Within r2SCAN, ordered In0.5Ga0.5As (space group No. 166) ((11-20)-plane biaxial strain: +1.5%) is found to have a volume of 21.2 Å^3/atom. Within HSE06, Sc8Sn4TeSe3 (space group No. 166) is found to have a calculated E_gap of 0.00 eV. C4H10S (space group No. 1) was studied in DD-r2SCANH, where its calculated E_gap equals 7.28 eV. mercuric tungstate (HgWO4) (space group No. 88) was studied in PBEsol, where its lowest Γ-point phonon frequency excluding acoustic modes (imaginary reported as negative) equals 59.16 cm-1. Within DD-r2SCANH, silicon(IV) chloride (SiCl4) (space group No. 217) (0.5 GPa) is found to have a calculated E_g^dir of 10.28 eV. LaInS2 (space group No. 166) was studied in evGW0@r2SCAN, where its calculated E_gap equals 2.43 eV. Within PET-OMat-S (machine-learned potential), MgZn4SSe4 (space group No. 119) (remark: without LO-TO splitting) is found to have a maximum zone-center phonon frequency (no LO-TO splitting) of 332 cm-1. Within HSEsol, Mg2Ni10As3P (space group C2) (+1.5% biaxial strain in the (010) plane) is found to have a calculated E_gap of 0.00 eV. La2YBiO4Te2 (space group No. 38) (-3% uniaxial strain parallel to [010]) was studied in r2SCAN, where its reciprocal of the direction-averaged inverse hole effective mass equals 0.599 m₀, its strain energy equals 8.401 meV per atom and its uniaxial stress σ (positive in tension) equals -4.184 GPa. Within revM06, LiCd2GaSe4 (space group No. 82) is found to have a calculated E_g^dir of 3.683 eV. Within r2SCAN+D3(BJ), TaCoTe2 (space group No. 14) (3 GPa) is found to have a DOS near E_F (about ±0.4 eV) of 0.687 states/eV per atom. V4ZnC2As (space group P-6m2) was studied in PBEsol, where its DOS near E_F (about ±0.2 eV) equals 0.527 states/eV per atom, its Hill-averaged shear modulus G_H equals 122.3 GPa, its Young's modulus (Voigt–Reuss–Hill average) equals 301.7 GPa, its second-order elastic constant C11 equals 350.7 GPa, its second-order elastic constant C12 equals 98.26 GPa and its second-order elastic constant C13 equals 126.4 GPa. Within HSE06, EuMgAl3 (space group No. 119) is found to have a second-order elastic constant C13 of 28.09 GPa, a second-order elastic constant C33 of 115.1 GPa, a second-order elastic constant C44 of 49.16 GPa, a largest single-site spin moment (m_max) of 7.004 μ_B, a Voigt-Reuss-Hill Poisson ratio ν_VRH of 0.185 and a speed of sound (longitudinal, polycrystalline) of 5.330 km s⁻¹. Sc3IrZn2 (space group No. 123) was studied in r2SCAN-L, where its volume equals 17.9 Å^3/atom. Within vdW-DF, CrAu2 (space group No. 62) (remark: not the ground state) is found to have a DOS near E_F (about ±0.4 eV) of 0.691 states/eV per atom, a spin polarization near the Fermi level of 41.61 % and a largest single-site spin moment (m_max) of 3.672 μ_B. Within PBEsol, Ti6C5S (space group No. 12) (3 GPa) is found to have a calculated E_gap of 0.00 eV. Within PET-OMAD-S (machine-learned potential), Pb2SnCdTe4 (space group R-3m) is found to have a volume of 31.1 Å^3/atom. Within r2SCAN+D3(BJ), KInBr3 (space group R3) is found to have a reciprocal of the direction-averaged inverse hole effective mass of 1.152 m₀. Within non-SCC DFTB (tight binding), silicon(IV) oxide (SiO2) (space group No. 19) ((001)-plane biaxial strain: +1%) is found to have a strain energy of 0.368 meV per atom and an average in-plane stress (σ_xx + σ_yy)/2 (tensile > 0) of 0.442 GPa. Zr8FeCoZn2 (space group I4/mmm) was studied in PET-OMat-S (machine-learned potential) (remark: without LO-TO splitting), where its maximum zone-center phonon frequency (no LO-TO splitting) equals 213 cm-1. V3NbNi2 (space group No. 123) was studied in SevenNet-l3i5 (machine-learned potential), where its lowest Γ-point phonon frequency excluding acoustic modes (imaginary reported as negative) equals -101.2 cm-1. CH3N3O2Se (space group P-1) was studied in PET-OMat-S+D3(BJ) (machine-learned potential), where its lowest Γ-point phonon frequency excluding acoustic modes (imaginary reported as negative) equals 50.69 cm-1. Within rSCAN, MnPd2Ga (space group No. 225) is found to have a net spin moment of 1.08 μB per atom. Hf2Fe2In (space group P4/mbm) was studied in PBEsol, where its net spin moment equals 0.50 μB per atom.